Calculated properties

Q: What does LDA on r2SCAN+rVV10 geometries give for an Al_Hf + V_O complex at the (100)-plane 180° domain wall in Pca2₁ orthorhombic Hf0.5Zr0.5O2 (with the tetragonal pattern reversed and the polar layers in register, cations ordered in planes that alternate along c, charge +1, defect at (0, 0, 0) and (-0.25, -0.25, 0.25) of the non-polar parent's cell, 3-fold O site, one defect per 51 Å² of wall) (remark: not checked against measurements; uncorrected for its images' field, which can attract the wall)?
A: The absolute energy difference between the two domains is 0.014 eV.

Task: estimate the rev-vdW-DF2 result for Ni(tmeda)Cl2 adsorbed on Ni/Si-terminated NiSi(111) (tmeda: tetramethylethylenediamine).
Answer: vibrational zero-point energy change accompanying adsorption -0.02 eV, q_Bader(ads) -0.63 e, ΔΦ (after minus before adsorption) at one adsorbate per 1.54 nm² -1.53 eV and highest adsorbate normal-mode frequency (harmonic approximation) 3056 1/cm

Q: What does binary-encounter-Bethe (BEB) theory on Hartree-Fock orbitals with an ωB97M-V threshold give for gaseous InBr3(thf) (name: tribromo(tetrahydrofuran)indium) (remark: not checked against measurements)?
A: The total electron-impact ionization cross section Q_ion(12 eV) is 1.27 Å², the total electron-impact ionization cross section Q_ion(15 eV) is 4.69 Å², the total electron-impact ionization cross section Q_ion(20 eV) is 10.6 Å², the total electron-impact ionization cross section Q_ion(30 eV) is 18.4 Å², the total electron-impact ionization cross section Q_ion(50 eV) is 24.8 Å² and the total electron-impact ionization cross section Q_ion(70 eV) is 26.0 Å².

Task: estimate the DFT-LDA result for orthorhombic Pca2_1 ZrO2 with Gd and Ga on 3.12% and 3.12% of the cation sites and compensating V_O on 1.56% of the O sites (stress-free, one quasi-random Zr30GdGaO63 cell, lowest unconstrained path found for polarization reversal in 32 formula units) (remark: not checked against measurements; its saddle is one of uniform reversal).
Answer: ferroelectric switching energy barrier 18.3 meV per formula unit